Simulation summary

| Crystal | Symmetry | System | Theory | Remark | Result |
|---|---|---|---|---|---|
| Hf₆Zn₆N | Fd-3m | (3 1 1) surface | r2SCAN meta-GGA | - | surface energy σ 1.96 J m⁻² |
| Hf₂Ti₃Sn₄N₃ | R3m | (0001) surface | r2SCAN meta-GGA | - | surface energy σ 0.40 J m⁻² |
| Ti3Pd2C2 | R-3m | (0001) surface | r2SCAN meta-GGA | - | E_vac − E_F 4.08 eV |
| LiSrCaMg₂ScN₄ | P2₁/m | gap: HSE06, wavelength: 589, thickness: 500 | r2SCAN with independent particles and HSE06's gap, where absorption reaches 1 per μm | by direct transitions alone, 0.29 eV above the indirect gap | absorption onset (α = 1 μm⁻¹) 3.68 eV |
| MnGe₂O₆ | P4₂/mnm | - | r2SCAN meta-GGA | - | volume per atom 9.3 Å3/atom |
| Ta5Os8Ir27 | P-6m2 | - | r2SCAN meta-GGA | - | density 21.80 g/cc; energy above the lowest-energy combination of other phases 79 meV/atom; cohesive energy of the solid 7.73 eV per atom; total DOS at the Fermi energy 0.57 per eV per atom |
| SrCuGa | P2₁3 | - | r2SCAN meta-GGA | - | density 5.19 g/cc; cohesive energy of the solid 3.18 eV per atom; total DOS at the Fermi energy 0.245 per eV per atom |
| AcGaO₃ | R-3c | - | r2SCAN+U | - | volume per atom 12.3 Å3/atom |